Simulation summary

## MgRhGa (P-62m)
PET-MAD-S 1.6 (machine-learned potential) results
remark: without LO-TO splitting
highest phonon wavenumber at q = 0 (without LO–TO splitting): 267 cm⁻¹

## Ti3MnFe2 (P4/mmm), under an applied pressure of 4 GPa
GGA-PBEsol results
remark: without LO-TO splitting
highest phonon wavenumber at q = 0 (without LO–TO splitting): 379 cm⁻¹

## Zr2CuAs4 (P-4m2)
GGA-PBEsol results
remark: without LO-TO splitting
highest phonon wavenumber at q = 0 (without LO–TO splitting): 247 cm⁻¹

## ordered Ga0.375Al0.625Sb (R3m)
GGA-PBEsol results
remark: without LO-TO splitting
highest phonon wavenumber at q = 0 (without LO–TO splitting): 325 cm⁻¹

## ZrIr7 (Fm-3m)
GGA-PBEsol results
remark: without LO-TO splitting
highest phonon wavenumber at q = 0 (without LO–TO splitting): 225 cm⁻¹

## InGa5As6 (P31m), +3% uniaxial strain along [11-20], other dimensions held
GFN1-xTB (tight binding) results
remark: without LO-TO splitting
highest phonon wavenumber at q = 0 (without LO–TO splitting): 229 cm⁻¹

## LaLu3S4F4 (Imm2)
r²SCAN results
remark: without LO-TO splitting
highest phonon wavenumber at q = 0 (without LO–TO splitting): 421 cm⁻¹

## Sr2YS3 (P-3m1)
PET-OMat-S (machine-learned potential) results
remark: without LO-TO splitting
highest phonon wavenumber at q = 0 (without LO–TO splitting): 265 cm⁻¹

## YAg (Cmcm)
optB88-vdW results
remark: without LO-TO splitting
highest phonon wavenumber at q = 0 (without LO–TO splitting): 148 cm⁻¹

## Li3YP2 (P-3m1)
GGA-PBEsol results
remark: without LO-TO splitting
highest phonon wavenumber at q = 0 (without LO–TO splitting): 489 cm⁻¹

## ordered La2GaSn1.5Ge1.5 (C2)
GGA-PBEsol results
remark: without LO-TO splitting
highest phonon wavenumber at q = 0 (without LO–TO splitting): 238 cm⁻¹

## NbPd4 (I4/m), ε_biax = -1.5% in the (001) plane
PET-OMat-S (machine-learned potential) results
remark: without LO-TO splitting
highest phonon wavenumber at q = 0 (without LO–TO splitting): 195 cm⁻¹